Simulation summary

Formula  Symmetry  System  Functional  Result
CoIr2Zr  C2/m, monoclinic  -  r²SCAN+rVV10  calculated E_gap 0.0 eV
Ni8Pt2FeMn  C2/m, monoclinic  -  PBEsol  E_f -0.1 eV/atom
Y8CoAgAu  Cm  -  r2SCAN  near-Fermi-level density of states (DOS, window half-width ≈ 0.4 eV) 0.849 states/eV per atom; formation energy referenced to the C2/m phases of Y8CoAg2 and Y8CoAu2 0.899 meV/atom
Cr3W2V (101) surface  P4/mmm, tetragonal  11.2-Å-thick slab  OFR2  near-Fermi-level density of states (DOS, window half-width ≈ 0.2 eV) 0.796 states/eV per atom